Simulation summary

harmonic transition-state theory on rev-vdW-DF2 run on SiH2N(CH3)2* → N(CH3)2* + SiH2* on the Si-terminated (10-11) surface of hexagonal MoSi2 (remark: this method missed its lab check on barriers; further bonds break past the saddle) finished: log10 of the backward rate constant in s⁻¹ (300 °C, per site at unit coverages) = 8.6
transition-state theory on ωB97M-V//r2SCAN+rVV10 run on amorphous Si3N4 with 4.3 NH2 and 4.3 NH per nm², reaction [C5H7O2]* + Mo(MeCp)(CO)2(NO) → [C5H7O2]Mo(MeCp)(CO)(NO)* + CO (Mo(MeCp)(CO)2(NO) = dicarbonyl(methylcyclopentadienyl)(nitrosyl)molybdenum) at a full inhibitor layer of acetylacetone (enol) (bound by Hacac + NH2* → C5H7O2* + NH3; 3.4 per nm²), less one molecule per cell,, 1.16 nm² cell, gas at 10 Pa (remark: not checked against measurements; an unconfirmed saddle; its edge-sharing tetrahedra may be unusually reactive; one patch of a glass that a learned potential made; the slab has a lower form; with estimated vibrations) finished: Arrhenius activation energy of the reaction from the adsorbed state (250 °C) = 1.96 eV, log10 of the rate constant of the reaction from the adsorbed state in s⁻¹ (250 °C) = -5.8, log10 of the reverse rate constant in s⁻¹ (250 °C) = 1.2, log10 of the reaction probability per collision (250 °C) = -15.7
r2SCAN+rVV10 on rev-vdW-DF2 geometries run on bare (0001) surface of α-Al2O3, ordered monolayer of the amine C4H11N (R-NH2 → RNH2*, R = butyl), 2-molecule cell, 3.41 molecules/nm² (remark: not checked against measurements) finished: reaction energy per molecule (from the uncoated surface and the gas, negative if favourable) = -2.17 eV
GGA-PBEsol run on wurtzite AlN co-doped with Mg (16.7% of cation sites) and Si (16.7% of cation sites), zero stress, single Al32Mg8Si8N48 SQS, homogeneous polarization switching via the nonpolar h-BN-like phase (remark: not checked against measurements) finished: switching barrier = 207.0 meV per formula unit, energy of the reversed state relative to the start, with the dopants left in place = 0.8 meV per formula unit, spontaneous polarization (half the charge switched along c) = 133.4 μC/cm²